## Pb₂MnCa in I-4m2
DFT (PBE) results
net magnetic moment μ: 0.00 μB per atom

## Co₃LiC in Pm-3m
DFT (PBE) results
net magnetic moment μ: 0.41 μB per atom

## MgCoO2 in Pmmm, +2% biaxial strain in the (100) plane, other dimensions held
DFT (LDA) results
net magnetic moment μ: 0.00 μB per atom

## CeB₃C₃ in R3m
DFT (PBEsol) results
net magnetic moment μ: 0.02 μB per atom

## AlCo₂Mo in Fm-3m
DFT (LDA) results
net magnetic moment μ: 0.46 μB per atom

## CrLuLiO₄ in P4/nmm
PBE+U results
net magnetic moment μ: 0.29 μB per atom

## CuFeSeTe in Pmm2
LDA (VWN) results
net magnetic moment μ: 0.00 μB per atom

## Zn₃Mn in Cmmm, in the unit cell of MnCu₃
DFT (PBE) results
net magnetic moment μ: 0.48 μB per atom

## nickel thiogallate in C2/m, uniaxial ε_[010] = +1.5%, ε_⊥ = 0
TPSS results
net magnetic moment μ: 0.00 μB per atom

## Co₄Nb₃Ti in P4/mmm, biaxially strained by -1% in the (001) plane
DFT (PBE) results
net magnetic moment μ: 0.77 μB per atom

## PtVS₄ in P2/m
DFT (LDA) results
net magnetic moment μ: 0.18 μB per atom

## Pd₂FeMn in P4/mmm, in the unit cell of MnFeNi₂
DFT (PBE) results
remark: doubtful
net magnetic moment μ: 1.35 μB per atom

## manganese(II) selenate in Cmcm, antiferromagnetic order between adjacent (001) planes
r²SCAN0 results
net magnetic moment μ: 0.00 μB per atom

## CoBiO₂F₂ in C2/c
DFT (r2SCAN) results
net magnetic moment μ: 0.00 μB per atom

## CoNb in Pm-3m
DFT (LDA) results
net magnetic moment μ: 0.00 μB per atom

## MnFeNi2 in I-4m2
DFT (PBE) results
remark: not the ground state
net magnetic moment μ: 1.76 μB per atom

## Ag₃Cd₂Eu in Cmmm
LDA (VWN) results
net magnetic moment μ: 1.18 μB per atom

## AlTiP₂ in P-4m2
TPSS results
net magnetic moment μ: 0.23 μB per atom

## MnPb in Pm-3m
DFT (LDA) results
net magnetic moment μ: 1.80 μB per atom

## CrLiSi₂O₆ pyroxene in C2/c
DFT (r2SCAN) results
net magnetic moment μ: 0.30 μB per atom

## MnVSb2 in P-3m1
DFT (PBEsol) results
net magnetic moment μ: 1.06 μB per atom

## gadolinium oxyselenide in P-3m1, +1.5% strain applied along the [0001] axis
SCAN results
net magnetic moment μ: 2.80 μB per atom

## MnPtPdNi in Pmmm
DFT (LDA) results
net magnetic moment μ: 1.05 μB per atom

## Fe₂Pd in P-3m1
DFT (PBE) results
net magnetic moment μ: 1.97 μB per atom